Calculated properties

Task: estimate the ωB97X-D3(BJ) result for gaseous CoCl2(py)⁺ (quintet, cation of: dichloro(pyridine)cobalt).
Answer: vibrational zero-point energy 2.575 eV

Task: estimate the LAK on r2SCAN geometries result for an H atom (neighbours Zn at 1.67 Å (which has 5 O), Ga at 1.80 Å (4 O), Zn at 2.19 Å (4 O); nearest O at 2.35 and 2.50 Å) at interstitial H (charge -1; as H on metal; nearest metals Zn at 1.7 Å, Ga at 1.8 Å, Zn at 2.2 Å, Ga at 2.9 Å and Ga at 3.1 Å) in a-InGaZnO4 (low density, 5.53 g/cc) (remark: such values missed their lab check, which had only other elements; a learned potential made the glass; usually not the lowest form at this charge).
Answer: quadrupolar coupling C_Q(²H) 0.075 MHz and asymmetry ηQ of the quadrupole coupling tensor 0.19

Q: What does PBE0-D3(BJ)//ωB97X-D3(BJ) give for dissociative electron capture by gaseous SiFCl2Br to give SiCl2Br + F⁻ (remark: not checked against measurements)?
A: The 0 K thermochemical threshold energy is 3.03 eV.

Q: What does ωB97M-V//ωB97X-D3(BJ) give for the gas-phase dissociative electron attachment e⁻ + B(allyl)Cl2 → B(allyl)Cl⁻ + Cl (remark: not checked against measurements)?
A: The 0 K thermochemical threshold energy is 2.98 eV.